Simulation summary

According to r2SCAN, trigonal Nb10Ge6B in P-31m, #162 has an energy of formation of -0.6 eV per atom.
According to r2SCAN, trigonal Tl3Y(PO4)2 in P-3m1, #164 has an energy above hull of 48 meV/atom, a cohesive energy of 5.17 eV/atom, a density of 6.54 g/cm³ and a formation energy with spin-orbit coupling of -2.287 eV/atom.